Computed values

Compound	Space group	Method	Calculated widest gap near the Fermi level [eV]	Calculated gap between filled and empty levels [eV]
HfTiCl8	P2	optB88-vdW	2.311	2.311